Computed values

PBEsol predicts that Sr6LiMgIn4 [C2/m] has a bulk elastic modulus of 26 GPa.